DFT results

ScCuAuGa (space group #216)
functional: DFT (r2SCAN)
remark: metallic, and in good metals electrons carry most of the heat
bulk over shear modulus: 6.13
longitudinal sound speed: 3.91 km/s
transverse sound speed: 1.43 km/s
mean sound speed: 1.62 km/s
Debye temperature: 191 K
minimum lattice thermal conductivity: 0.59 W/(m K)

SrPd3Al2 (space group P6/mmm)
functional: DFT (r2SCAN)
remark: metallic, and in good metals electrons carry most of the heat
bulk over shear modulus: 2.04
longitudinal sound speed: 5.09 km/s
transverse sound speed: 2.77 km/s
mean sound speed: 3.09 km/s
Debye temperature: 348 K
minimum lattice thermal conductivity: 0.85 W/(m K)

Ba3Au2Ge4 (space group #12)
functional: DFT (r2SCAN)
remark: metallic, and in good metals electrons carry most of the heat
bulk over shear modulus: 1.76
longitudinal sound speed: 3.59 km/s
transverse sound speed: 2.04 km/s
mean sound speed: 2.27 km/s
Debye temperature: 221 K
minimum lattice thermal conductivity: 0.46 W/(m K)

Cu8Zn (space group #139)
functional: DFT (r2SCAN)
remark: metallic, and in good metals electrons carry most of the heat
bulk over shear modulus: 2.87
longitudinal sound speed: 5.03 km/s
transverse sound speed: 2.45 km/s
mean sound speed: 2.76 km/s
Debye temperature: 362 K
minimum lattice thermal conductivity: 1.1 W/(m K)

NiInS2 (space group #9)
functional: DFT (r2SCAN)
bulk over shear modulus: 3.83
longitudinal sound speed: 4.45 km/s
transverse sound speed: 1.96 km/s
mean sound speed: 2.21 km/s
Debye temperature: 240 K
minimum lattice thermal conductivity: 0.62 W/(m K)

PdTi3S6 (space group P-31c)
functional: DFT (r2SCAN)
remark: metallic, and in good metals electrons carry most of the heat
bulk over shear modulus: 1.94
longitudinal sound speed: 5.40 km/s
transverse sound speed: 2.98 km/s
mean sound speed: 3.33 km/s
Debye temperature: 377 K
minimum lattice thermal conductivity: 0.92 W/(m K)

Cs2PbO2 (space group P-1)
functional: r2SCAN+rVV10
bulk over shear modulus: 2.26
longitudinal sound speed: 2.41 km/s
transverse sound speed: 1.27 km/s
mean sound speed: 1.42 km/s
Debye temperature: 140 K
minimum lattice thermal conductivity: 0.30 W/(m K)

Sr5PdP (space group P21/m)
functional: r2SCAN+rVV10
remark: metallic, and in good metals electrons carry most of the heat
bulk over shear modulus: 1.71
longitudinal sound speed: 3.00 km/s
transverse sound speed: 1.72 km/s
mean sound speed: 1.91 km/s
Debye temperature: 167 K
minimum lattice thermal conductivity: 0.31 W/(m K)